First-principles data

Within ωB97M-V//r2SCAN+rVV10, the reaction C5HF6O2* + H* → Hhfac at a full inhibitor layer of hexafluoroacetylacetone (enol) (bound by Hhfac + OH* → C5HO2F6* + H2O; 2.5 per nm²) on amorphous HfO2 with 6.7 OH/nm² (1.19 nm² cell) (remark: r2SCAN+rVV10 missed its lab check on layers' densities and losses; one patch of a glass that a learned potential made) is found to have an activation barrier of 1.78 eV, a reaction energy before product desorption of 1.79 eV, an energy change of reaction, with the gaseous product released from the surface of 2.55 eV and a desorption energy of the gaseous by-product of 0.76 eV.

Within RPBE//r2SCAN+rVV10, the reaction O-Hf(OMe)3* + H2O → O-Hf(OH)(OMe)2* + MeOH (co-reactant's ligand exchange; following O-H* + Hf(OMe)4 → O-Hf(OMe)3* + MeOH; the grafted Hf is bonded to one O and one OH of the surface) on OH-terminated α-cristobalite SiO2(101), 4.9 single SiOH/nm² (1.63 nm² cell) (remark: r2SCAN+rVV10 missed its lab check on barriers) is found to have a ΔE‡ (from the adsorbed state) of 0.39 eV, an ETS relative to separated reactants of 0.03 eV, a reverse barrier height with respect to the products in their adsorbed state of 0.24 eV and an overall energy barrier including desorption (largest rise from any state to a later one) of 0.39 eV.